At the r2SCAN ΔSCF level, the complex formed by Ga-site B and Ga-site Ca in gallium(III) nitride (charge -1, atom: Ca with 5 N at 2.22 to 2.89 Å, part of the defect) (remark: such values missed their lab check, which had only other elements) shows a Ca 2p XPS chemical shift vs. Ca on the Ga site (q = -1) of 0.40 eV, a Ca 2p BE shift due to initial-state effects, relative to the Ca-on-Ga defect at q = -1 of 0.40 eV and a Ca 2p XPS shift due to final-state effects (referenced to calcium substituting for gallium in the -1 charge state) of 0.00 eV. According to HSE06 ΔSCF on r2SCAN geometries, the complex formed by Hf-site Ca and interstitial Li in monoclinic hafnium dioxide (charge -1, atom: Ca with 7 O at 2.22 to 2.41 Å and 1 Li at 2.33 Å, part of the defect) (remark: such values missed their lab check, which had only other elements) has a Ca 2p XPS chemical shift vs. Ca on the Hf site (q = -2) of 0.25 eV. According to HSE06 ΔSCF on r2SCAN geometries, Ca on Zr's site next to Si on Zr's site in monoclinic ZrO2 (P21/c) (charge -2, atom: Ca with 7 O at 2.20 to 2.43 Å, part of the defect) (remark: such values missed their lab check, which had only other elements) has a Ca 2p XPS chemical shift vs. Ca on the Zr site (q = -2) of 0.51 eV.